Simulation summary

heavily selenium-doped β-Ga<sub>2</sub>O<sub>3</sub> (C2/m) with dopants occupying 2.78% of the oxygen sites (1.6×10²¹ atoms/cm³) (periodic array of neutral dopants, site beside 3 Ga (1 of them tetrahedral), at the undoped r2SCAN lattice, no spin-orbit coupling) was studied in TASK on r2SCAN geometries (remark: not checked against measurements), where its theoretical mean energy of the Se p level in the gap (above the valence band edge) equals 0.77 eV, its theoretical bottom of the Se p level in the gap (above the valence band edge) equals 0.16 eV, its theoretical top of the Se p level in the gap (above the valence band edge) equals 0.98 eV, its Se p gap-state occupancy equals 100 % and its share on Se of the Se p level in the gap equals 35 %.